Calculated properties

Mn3 Pd7 (space group C2/m), opposite spins on successive (010) layers by r2SCAN → magnetization M 0.0 μB/atom
Ru2CoNi2Al3 (space group R3m), +1% uniaxial strain along [1-100] by HSE06 (remark: doubtful: the cells may be in different spin or electronic states, so their differences needn't come from the stated change) → magnetization M 0.4 μB/atom
Ga3 Mn2 (space group P-3m1), FM by r2SCAN → magnetization M 1.1 μB/atom
Fe10CoNi (space group P-1) by HISS → magnetization M 2.6 μB/atom